DFT results

We ran HSE06 on Ba2(O2)F2 (C2/m, No. 12) and found that its calculated minimum vertical gap between the valence and conduction bands is 5.06 eV and its calculated energy gap including spin-orbit interaction is 5.05 eV. When Y8Ti4Sn3GeO28 (P2/m) is calculated with r²SCANh, the net magnetization is 0.00 Bohr magnetons per atom.